Simulation summary

ωB97X-D3(BJ) gives the gas-phase reaction Hf(CH3O)3Cp + cyclo[OSiH2OSiH2OSiH2] → Hf(OSiH2OSiH2OSiH2OCH3)(CH3O)2Cp (second reactant: a molecular model of a siloxane ring of three Si; surface modeled: silica) (remark: the new group bends back onto the metal, which a surface may not allow; a species has a lower, rearranged form; the bond is only partly broken in the product) a Hirshfeld charge on the Hf in the product of 0.70 e and a Hirshfeld charge on the Si at the reaction site in the product of 0.47 e.